DFT results

At the ωB97X-D3(BJ) level, gaseous RuMeF2 (name: difluoro(methyl)ruthenium) shows a ZPVE of 1.089 eV, a lowest harmonic vibrational frequency of 64 1/cm and a highest normal-mode frequency (harmonic) of 3176 1/cm. According to r2SCAN-D4//ωB97X-D3(BJ), vapor-phase Zr(OH)2 splitting into neutral Zr(OH) and OH fragments (remark: not checked against measurements; a ground state's spin is unsure) has a ΔE_diss(0 K) of 5.53 eV. At the scalar-relativistic MP2 level, an isolated pair of neutral Mn and Cu atoms (lowest electronic state found, classical scattering by the repulsive part of the potential, by centre-of-mass energy) (remark: not checked against measurements; less sure, as one determinant describes the pair poorly) shows a diffusion cross section at 100 eV of 3.25 Å², a diffusion cross section at 300 eV of 1.98 Å², a diffusion cross section at 1000 eV of 1.06 Å² and a diffusion cross section at 3000 eV of 0.560 Å². According to HSE06 hybrid DFT, the Vac_Si-B_Si complex in 4H-carborundum (No. 186) (both defect sites at hexagonal (h) Si positions, net magnetization 3 μB in charge state -2 and 2 μB in charge state -3, with charge state -3 in a metastable structure) (remark: the spin is unsure; the pair isn't bound at some charges; such values missed their lab check) has a ΔE_rel at q = -2, initial geometry q = -3 of 0.34 eV, a S (q = -2, from the q = -3 geometry) of 5.0, an effective vibrational quantum ħΩ at charge -2 along the generalized coordinate Q between charge states -2 and -3 of 60 meV, a ΔE_rel at q = -3, initial geometry q = -2 of 0.35 eV, a S (q = -3, from the q = -2 geometry) of 4.8 and an effective vibrational quantum ħΩ at charge -3 along the generalized coordinate Q between charge states -2 and -3 of 64 meV.